Calculated properties

DFT-LDA run on LiSePS [Pm, No. 6] finished: refractive index at 589 nm = 2.255, refractive index at 193 nm = 2.399, extinction coefficient at 193 nm = 2.103
rSCAN run on BaAu2Al2 [P4/nmm, No. 129] (remark: doubtful) finished: refractive index at 589 nm = 2.099
DFT (PBEsol) run on Fe3Ni3C2 [P321], 1 + 1 superlattice (remark: doubtful) finished: refractive index at 589 nm = 2.510, extinction coefficient at 589 nm = 3.116, extinction coefficient at 193 nm = 2.119
HSE06 hybrid DFT run on Zn2C [Fm-3m, No. 225] (remark: doubtful: two programs disagree under PBEsol) finished: refractive index at 589 nm = 3.475
DFT (PBEsol) run on PtMn2Ni2 [P4/m, No. 83], (1,1) superlattice (remark: doubtful: two programs disagree under PBEsol) finished: refractive index at 589 nm = 3.253
DFT (PBEsol) run on Mn2CoGa [F-43m] (remark: doubtful: two programs disagree under PBEsol) finished: refractive index at 589 nm = 4.317, extinction coefficient at 589 nm = 4.129, extinction coefficient at 193 nm = 1.698
r2SCAN meta-GGA run on Cu3Sn [P63/mmc] (remark: doubtful: two programs disagree under PBEsol) finished: refractive index at 589 nm = 2.992, extinction coefficient at 589 nm = 3.959